crystal	symmetry	method	result
Rh2 Sr2 Zn15	R-3m, rhombohedral	r²SCAN	Sr-4d N(E_F) per eV per Sr atom 0.73; Rh-4d N(E_F) per eV per Rh atom 0.71; Zn-3d N(E_F) per eV per Zn atom 0.009
O12 Pt3 Rh4 Sr1	Im-3, cubic	r²SCAN	Sr-4d N(E_F) per eV per Sr atom 0.040; Pt-5d N(E_F) per eV per Pt atom 0.43; Rh-4d N(E_F) per eV per Rh atom 0.41; O-2p N(E_F) per eV per O atom 0.19
As4 Fe4 Na1 Sr1	Cmmm, orthorhombic	r²SCAN	Sr-4d N(E_F) per eV per Sr atom 0.21; Fe-3d N(E_F) per eV per Fe atom 0.89; As-4s N(E_F) per eV per As atom 0.013; As-4p N(E_F) per eV per As atom 0.097
Cl7 Cr1 Cs3	P2₁/c, monoclinic	r2SCAN+U+rVV10	Cr-3d N(E_F) per eV per Cr atom 1.36; Cl-3p N(E_F) per eV per Cl atom 0.61
Ge1 Ni6 Sb1	Pmm2, orthorhombic	r²SCAN	Ni-3d N(E_F) per eV per Ni atom 0.67; Ge-4s N(E_F) per eV per Ge atom 0.053; Ge-4p N(E_F) per eV per Ge atom 0.29; Sb-5s N(E_F) per eV per Sb atom 0.054; Sb-5p N(E_F) per eV per Sb atom 0.28
Pd8 Sc1 Sn2	Immm, orthorhombic	r²SCAN	Sc-3d N(E_F) per eV per Sc atom 0.40; Pd-4d N(E_F) per eV per Pd atom 0.18; Sn-5s N(E_F) per eV per Sn atom 0.063; Sn-5p N(E_F) per eV per Sn atom 0.38
C1 Sc6 Sn2	Fm-3m, cubic	r²SCAN	Sc-3d N(E_F) per eV per Sc atom 1.15; Sn-5s N(E_F) per eV per Sn atom 0.004; Sn-5p N(E_F) per eV per Sn atom 0.10; C-2p N(E_F) per eV per C atom 0.14
YNi9In2	P4/mbm	r²SCAN	Y-4d N(E_F) per eV per Y atom 0.31; Ni-3d N(E_F) per eV per Ni atom 0.80; In-5s N(E_F) per eV per In atom 0.061; In-5p N(E_F) per eV per In atom 0.25
Mo2 Nb1 Ta2 Ti4	P-1, triclinic	r²SCAN	Ti-3d N(E_F) per eV per Ti atom 1.22; Ta-5d N(E_F) per eV per Ta atom 0.79; Nb-4d N(E_F) per eV per Nb atom 1.02; Mo-4d N(E_F) per eV per Mo atom 0.57
Mg4Ga2N	I41/amd	r²SCAN	Ga-4s N(E_F) per eV per Ga atom 0.020; Ga-4p N(E_F) per eV per Ga atom 0.27; N-2p N(E_F) per eV per N atom 0.052
LaPd2Ga4	Pnma	r²SCAN	La-5d N(E_F) per eV per La atom 0.57; La-4f N(E_F) per eV per La atom 0.098; Pd-4d N(E_F) per eV per Pd atom 0.17; Ga-4s N(E_F) per eV per Ga atom 0.041; Ga-4p N(E_F) per eV per Ga atom 0.29
CaRh2In	Fm-3m	r²SCAN	Ca-3d N(E_F) per eV per Ca atom 0.17; Rh-4d N(E_F) per eV per Rh atom 0.59; In-5s N(E_F) per eV per In atom 0.099; In-5p N(E_F) per eV per In atom 0.26
CeMgSi2	I41/amd	r²SCAN	Ce-5d N(E_F) per eV per Ce atom 0.36; Ce-4f N(E_F) per eV per Ce atom 0.83; Si-3p N(E_F) per eV per Si atom 0.15
Ca2 Lu2 O1 Sn2	I4/mmm, tetragonal	r²SCAN	Ca-3d N(E_F) per eV per Ca atom 0.014; Lu-5d N(E_F) per eV per Lu atom 0.094; Lu-4f N(E_F) per eV per Lu atom 0.001; Sn-5s N(E_F) per eV per Sn atom 0.002; Sn-5p N(E_F) per eV per Sn atom 0.095; O-2p N(E_F) per eV per O atom 0.010
ScAl2Sn	I4/mmm	r²SCAN	Sc-3d N(E_F) per eV per Sc atom 0.58; Al-3p N(E_F) per eV per Al atom 0.19; Sn-5s N(E_F) per eV per Sn atom 0.031; Sn-5p N(E_F) per eV per Sn atom 0.15
Ba3 Ge4 Zn2	C2/m, monoclinic	r²SCAN	Ba-5d N(E_F) per eV per Ba atom 0.36; Zn-3d N(E_F) per eV per Zn atom 0.004; Ge-4s N(E_F) per eV per Ge atom 0.023; Ge-4p N(E_F) per eV per Ge atom 0.16
Ga3 N3 Sc2 Ti4	C2/c, monoclinic	r²SCAN	Sc-3d N(E_F) per eV per Sc atom 0.51; Ti-3d N(E_F) per eV per Ti atom 0.63; Ga-4s N(E_F) per eV per Ga atom 0.037; Ga-4p N(E_F) per eV per Ga atom 0.16; N-2p N(E_F) per eV per N atom 0.042
Ca2 Ni2 Si1	Fdd2, orthorhombic	r²SCAN	Ca-3d N(E_F) per eV per Ca atom 0.25; Ni-3d N(E_F) per eV per Ni atom 0.28; Si-3p N(E_F) per eV per Si atom 0.31
La5Y3S8	R-3m	r²SCAN	La-5d N(E_F) per eV per La atom 0.80; La-4f N(E_F) per eV per La atom 0.20; Y-4d N(E_F) per eV per Y atom 0.64; S-3p N(E_F) per eV per S atom 0.066
Nb2 Pd1 Se6	C2/m, monoclinic	r2SCAN+rVV10	Pd-4d N(E_F) per eV per Pd atom 0.068; Nb-4d N(E_F) per eV per Nb atom 0.46; Se-4p N(E_F) per eV per Se atom 0.064
KSrPd4	F-43m	r²SCAN	Sr-4d N(E_F) per eV per Sr atom 0.13; Pd-4d N(E_F) per eV per Pd atom 0.58
Au4 Ba2 Ga1 In2	I4/mmm, tetragonal	r²SCAN	Ba-5d N(E_F) per eV per Ba atom 0.56; Au-5d N(E_F) per eV per Au atom 0.052; In-5s N(E_F) per eV per In atom 0.063; In-5p N(E_F) per eV per In atom 0.67; Ga-4s N(E_F) per eV per Ga atom 0.071; Ga-4p N(E_F) per eV per Ga atom 0.30
NiAl	P213	r²SCAN	Ni-3d N(E_F) per eV per Ni atom 0.30; Al-3p N(E_F) per eV per Al atom 0.18
Ga6 Mn1 Y2	Fm-3m, cubic	r²SCAN	Y-4d N(E_F) per eV per Y atom 0.36; Mn-3d N(E_F) per eV per Mn atom 0.39; Ga-4s N(E_F) per eV per Ga atom 0.023; Ga-4p N(E_F) per eV per Ga atom 0.15
Au4 Ge4 Sr3	Immm, orthorhombic	r²SCAN	Sr-4d N(E_F) per eV per Sr atom 0.45; Au-5d N(E_F) per eV per Au atom 0.13; Ge-4s N(E_F) per eV per Ge atom 0.031; Ge-4p N(E_F) per eV per Ge atom 0.57
Ba6RhPdAu2	R3	r²SCAN	Ba-5d N(E_F) per eV per Ba atom 0.71; Rh-4d N(E_F) per eV per Rh atom 0.20; Pd-4d N(E_F) per eV per Pd atom 0.071; Au-5d N(E_F) per eV per Au atom 0.023
Ag3 Cl6 I2 Pu1	C2/m, monoclinic	r2SCAN+U	Ag-4d N(E_F) per eV per Ag atom 0.58; Pu-6d N(E_F) per eV per Pu atom 0.076; Pu-5f N(E_F) per eV per Pu atom 0.38; I-5p N(E_F) per eV per I atom 1.18; Cl-3p N(E_F) per eV per Cl atom 0.18
NiVO4	C2/m	r2SCAN+U	Ni-3d N(E_F) per eV per Ni atom 0.29; V-3d N(E_F) per eV per V atom 0.030; O-2p N(E_F) per eV per O atom 0.16
Er2CdGe2	P4/mbm	r²SCAN	Er-5d N(E_F) per eV per Er atom 0.47; Cd-4d N(E_F) per eV per Cd atom 0.013; Ge-4s N(E_F) per eV per Ge atom 0.004; Ge-4p N(E_F) per eV per Ge atom 0.14
Ba4AgZn	P4/mmm	r2SCAN+rVV10	Ba-5d N(E_F) per eV per Ba atom 1.04; Ag-4d N(E_F) per eV per Ag atom 0.041; Zn-3d N(E_F) per eV per Zn atom 0.007
Mn1 S6 Sc3	R3, rhombohedral	r²SCAN	Mn-3d N(E_F) per eV per Mn atom 1.08; Sc-3d N(E_F) per eV per Sc atom 0.16; S-3p N(E_F) per eV per S atom 0.39
Bi2 Hf1	I4/mcm, tetragonal	r2SCAN+rVV10	Hf-5d N(E_F) per eV per Hf atom 0.28; Bi-6s N(E_F) per eV per Bi atom 0.023; Bi-6p N(E_F) per eV per Bi atom 0.20